wurtzite-derived Mg2SbN3 [Cmc21], ion: Mg, by: vacancy, directions: 1; a learned potential (on structures that it relaxed and DFT didn't); MLIP migration energy for vacancy-mediated Mg diffusion along the most favorable pathway 1.01 eV